{"compound": "Hf₂MgC", "space_group": "R3m", "method": "HISS", "density of electronic states g(E) within roughly 0.2 eV on either side of the Fermi level [states/eV per atom]": 0.429, "average Fermi velocity [10⁵ m/s]": 4.871}
{"compound": "Sn2BiNbO6", "space_group": "R3", "system": "+4.5% uniaxial strain along [11-20]", "method": "LDA", "direction-averaged hole mass mh (harmonic mean) [m_0]": 0.628}
{"compound": "In₃CuSb₃", "space_group": "Fmm2", "method": "vdW-DF-cx", "density of electronic states g(E) within roughly 0.2 eV on either side of the Fermi level [states/eV per atom]": 0.495}
{"compound": "Sr4Sn3O10", "space_group": "I4/mmm", "system": "+2.4% biaxial strain in the (100) plane", "method": "MACE-MPA-0 (machine-learned potential)", "volume [A^3/atom]": 15.0}
{"compound": "ordered Al₀.₈Ga₀.₂N", "space_group": "I4̄m2", "method": "PBEsol", "calculated band gap [eV]": 3.10}
{"compound": "TaCrSr₂O₆", "space_group": "P4/mcc", "method": "PBEsol", "remark": "not the ground state", "net magnetic moment μ [μB per atom]": 0.30}
{"compound": "MoLi₂Te₄", "space_group": "I4̄2m", "system": "at a pressure of 1 GPa", "method": "r²SCAN+rVV10", "relative volume change [%]": -5.809}
{"compound": "B₄P₃As", "space_group": "P3m1", "method": "rMGGAC", "electron band mass [m_0]": 0.34}
{"compound": "C₂H₆Hg", "space_group": "P2₁/c", "system": "at a pressure of 2 GPa", "method": "rVV10", "direction-averaged hole mass mh (harmonic mean) [m_0]": 1.607}
{"compound": "LuTaSe4", "space_group": "P2/c", "system": "at 1 GPa", "method": "PBEsol", "volume [A^3/atom]": 23.3}
{"compound": "CuPt₂Sc", "space_group": "P4/mmm", "method": "PBEsol", "volume [A^3/atom]": 14.8}
{"compound": "LaNi3PtAl6", "space_group": "Amm2", "system": "on the lattice of LaNi3PtGa6", "method": "r2SCAN", "density of electronic states g(E) within roughly 0.4 eV on either side of the Fermi level [states/eV per atom]": 0.408}